With LAK ΔSCF on r2SCAN geometries, we obtain for a Zn atom (neighbours O at 1.97, 2.00 and 2.01 Å; H at 1.72 Å; nearest metal Zn at 2.77 Å; 1.72 Å from the defect) at interstitial H (charge -1; as H on metal; nearest metals Zn at 1.7 Å, Zn at 1.8 Å, Ga at 3.0 Å, Ga at 3.0 Å and Zn at 3.2 Å) in amorphous InGaZnO4 (remark: not checked against measurements; a learned potential made the glass; usually not the lowest form at this charge; without the cell's charged background, about 0.2 eV higher per unit of positive charge) a ΔEB(Zn 2p) with respect to the pristine-film Zn average of -0.04 eV.